Computed values

With HSE06, we obtain for the (110) facet of AgMgP (F-43m) (6.4 Å slab) an electron affinity (EA) of 3.94 eV.
Calculations on an ultrathin sheet of ordered GaSe0.75S0.25 (C2/m) (2L) with HISS+SOC yield an electron affinity (EA) of 3.61 eV.
With rMS-RPBEl, we obtain for the (010) facet of AsIn3S3 (Cm) (8.1 Å slab) an electron affinity (EA) of 4.10 eV.
Calculations on the (010) facet of KRbSe5 (Cm) (12.6 Å slab) with HSE06 (remark: doubtful: the cells may differ in a second way, such as a distortion that only some of them made, so their differences needn't come from the stated change) yield an electron affinity (EA) of 3.02 eV.
With sX-LDA, we obtain for the (10-10) facet of CsI3Mg (P63/mmc) (7.0 Å slab) an electron affinity (EA) of 1.92 eV.
Calculations on an ultrathin sheet of AuPS2 (Pm) (3L) with HSEsol (remark: doubtful) yield an electron affinity (EA) of 3.74 eV.
When ZrO2 (phase not stated) is measured, the electron affinity is 2.07 eV. With r²SCAN+D3(BJ)-ATM, we obtain for the (010) surface of ZrO2 (C2/m) (16.3 Å film) an electron affinity (EA) of 2.41 eV.
With HSE06, we obtain for the (100) facet of Cr2MnO8Te (Cmmm) (9.5 Å slab) (remark: not the ground state; doubtful) an electron affinity (EA) of 5.48 eV.
With r2SCAN, we obtain for the (010) facet of BiFO3S (P21/m) (10.6 Å slab) an electron affinity (EA) of 3.19 eV.
With r2SCAN, we obtain for the (010) facet of BaCu2P4 (Fddd) (5.0 Å slab) an electron affinity (EA) of 3.51 eV.
Calculations on a sheet of Mg2BrI3 (Pm) (2 layers) with rVV10 yield an electron affinity (EA) of 3.04 eV.
Calculations on the (11-20) surface of Ge5S2Se2Te (R3m) (5.9 Å film) with HSE06 yield an electron affinity (EA) of 4.07 eV.
With r²SCAN+D3(BJ), we obtain for the (010) surface of Al6PAs5 (Cm) (18.0 Å film) an electron affinity (EA) of 4.41 eV.
With LDA, we obtain for an ultrathin sheet of MgTe (R-3m) (4L) an electron affinity (EA) of 3.54 eV.
With vdW-DF2, we obtain for an ultrathin sheet of AsSb3Se6 (P21/m) (number of layers: 1) an electron affinity (EA) of 4.65 eV.
Calculations on the (11-20) facet of ordered Al0.5Ga0.5N (P3m1) (7.9 Å slab) with PBEsol yield an electron affinity (EA) of 3.61 eV.
In experiments on Bi2Te3 (R-3m), the electron affinity is 5.2 eV. With r²SCAN+rVV10, we obtain for an ultrathin sheet of rhombohedral Bi2Te3 (3L) an electron affinity (EA) of 4.44 eV.
Calculations on the (100) facet of ordered RbCl0.8I0.2 (C2/m) (13.6 Å slab) with LDA yield an electron affinity (EA) of 1.46 eV.
With HSE06, we obtain for the (100) facet of ordered Cd0.4Zn0.6S0.6Se0.4 (Imm2) (7.9 Å slab) an electron affinity (EA) of 3.67 eV.
Calculations on the (11-20) facet of AgInSe2 (R3m) (6.5 Å slab) with r2SCAN yield an electron affinity (EA) of 4.58 eV.
Calculations on the (100) facet of ordered In0.4Ga0.4Al0.2Sb (I-4m2) (8.9 Å slab) with WC yield an electron affinity (EA) of 3.82 eV.
With PBEsol, we obtain for the (100) facet of MgTe3Zn2 (I-4m2) (6.5 Å slab) an electron affinity (EA) of 3.71 eV.
Calculations on the (100) facet of ordered In0.2Al0.8P0.4As0.6 (Imm2) (8.0 Å slab) with MS2 yield an electron affinity (EA) of 4.16 eV.
With HSE06, we obtain for the (010) facet of HgISbTe (Cm) (4.2 Å slab) an electron affinity (EA) of 3.23 eV.